## a-In–Ga–Zn–O with cation ratio In:Ga:Zn = 3:1:1, In atom (bonded to 5 O; 3.49 Å from the defect) at an O vacancy (charge +2; the missing O was bonded to 4 In; nearest metals In at 2.2 Å, In at 2.4 Å, In at 2.5 Å, In at 2.8 Å and Zn at 3.3 Å)
LAK on r2SCAN geometries results
remark: such values missed their lab check, which had only other elements; a learned potential made the glass; includes a lasting rearrangement of the glass
quadrupole coupling C_Q of ¹¹⁵In: -350 MHz

## amorphous indium-zinc oxide (5:1 In:Zn), In atom (bonded to 5 O at 2.05 to 2.38 Å), defect-free, melt-quenched sample 7
HSE06 on r2SCAN geometries results
remark: such values missed their lab check, which had only other elements; a learned potential made the glass
quadrupole coupling C_Q of ¹¹⁵In: -219 MHz

## amorphous In-Ga-Zn oxide (In:Ga:Zn = 3:2:1), In atom (with a share of the trapped electrons; neighbours O at 2.16, 2.17, 2.21, 2.22 and 2.28 Å; nearest metal In at 2.92 Å; 4.47 Å from the defect) at interstitial H (charge -1; as a hydroxyl; nearest metals Ga at 2.3 Å, Ga at 2.5 Å, In at 2.6 Å, In at 3.1 Å and In at 3.2 Å)
LAK on r2SCAN geometries results
remark: such values missed their lab check, which had only other elements; a learned potential made the glass; metals trap two of the electrons, and in HSE06 such forms are almost never as stable as charge +1; includes a lasting rearrangement of the glass
quadrupole coupling C_Q of ¹¹⁵In: -103 MHz
field-gradient asymmetry η: 0.60

## amorphous In-Ga oxide (In:Ga = 1:1), In atom (bonded to 5 O at 2.04 to 2.26 Å) (the lower in coupling of 2 such), defect-free, quenched sample 6
HSE06 on r2SCAN geometries results
remark: such values missed their lab check, which had only other elements; a learned potential made the glass
quadrupole coupling C_Q of ¹¹⁵In: -197 MHz